First-principles data

- (101) Ru5TaTi4 surface (P4/mmm), 12.0 Å film: HSE06 hybrid DFT computed band gap 0.00 eV
- As8Be2Cd2Pb3Sn (C2): EV93 computed band gap 0.00 eV
- (100) KLiTe2Zn surface (C2/m), 18.0 Å film: HSE06 hybrid DFT computed band gap 2.40 eV
- Au3Lu, (100) surface slab, about 7 Å thick: DFT (PBEsol) computed band gap 0.00 eV
- (010) C2TiV2 surface (Immm), 8.0 Å film: HISS computed band gap 0.00 eV
- RhNi2Zn3 (P4/mmm), (101) surface, 8.3 Å film: HSE06 hybrid DFT computed band gap 0.00 eV
- (10-10) BiNa3Sb2Sr3 surface (P-62m), 7.1 Å film: HSEsol+SOC computed band gap 0.52 eV
- CrPS3Te (C2/m): DFT-LDA computed band gap 0.25 eV
- (100) CuRh5 surface (C2/m), 11.9 Å film: HSE06 hybrid DFT computed band gap 0.00 eV
- BaBi2NiO12SrTe2 (R3): r2SCAN meta-GGA computed band gap 2.36 eV
- (10-10) AuO2Rh surface (P6_3/mmc), 8.0 Å film: r2SCAN meta-GGA computed band gap 0.16 eV
- (001) AlLa3Mg surface (Cmcm), 8.2 Å film: r2SCAN+D3(BJ)+SOC computed band gap 0.00 eV
- (110) PtRh2V3 surface (P4/mmm), 7.6 Å film: DFT-LDA computed band gap 0.00 eV
- Br5Cs2HfI (I4mm): DSH computed band gap 5.06 eV
- (101) B2Nb3 surface (P4/mbm), 8.7 Å film: HSE06 hybrid DFT computed band gap 0.00 eV; vs experimental value: bulk B2Nb3 (P4/mbm): band gap = 0 eV (metallic, no gap)
- Nb3Ti4 (I4/mmm): r2SCAN meta-GGA computed band gap 0.00 eV